trigonal ordered LiMg₀.₅Hg₀.₅B (space group P3m1, no. 156) | r²SCAN | density: 4.82 g/cm³ | cohesive energy: 3.11 eV/atom | states at Fermi level: 0.237 per eV per atom
monoclinic lithium zinc vanadate (LiZnVO₄) (space group Pc, no. 7) | r²SCAN | density: 3.41 g/cm³ | energy above competing phases: 31 meV/atom | cohesive energy: 5.02 eV/atom [measured: LiZnVO4 (spinel, Fd-3m): density = 4.34 g/cm³ (high-pressure spinel form, X-ray density)]